Simulation summary

orthorhombic YSc$_2$N$_3$ (space group No. 71)
functional: PBE
formation energy: -2.03 eV/atom

tetragonal scandium niobate (ScNbO$_4$) (space group No. 115)
functional: WC
remark: doubtful: it includes the strain energy of another functional's geometry
formation energy: -3.04 eV/atom